[r2SCAN+rVV10] bare (110)-oriented tungsten surface, surface W atom (bonded to H and 10 W, and to C of the adsorbate; level with the adsorbate-free surface's top heavy atom) beside reacted GaEt3 (split into C4H10Ga (on W) and C2H5 (on W)), surface concentration Γ = 0.88 nm⁻² (remark: other products may be lower): bonded W–H distance = 2.07 Å, smallest bond length d(W–W) = 2.69 Å, max. W-W bond distance = 3.17 Å, length of the W-C bond to the adsorbed species = 2.39 Å